Computed values

[r2SCAN] In₂Au₂AgMgY₃ (space group Amm2): width of hyperbolic range = 0.00 eV, mean interband ε2 from 800 to 2500 nm = 31
[r2SCAN] InZn₂AgSr (space group Imm2): width of hyperbolic range = 0.00 eV, mean interband ε2 from 800 to 2500 nm = 31